## ordered In0.75Ga0.25Te0.5Se0.5 (space group No. 8)
HSE06+D3 results
V/N: 32 Å^3/atom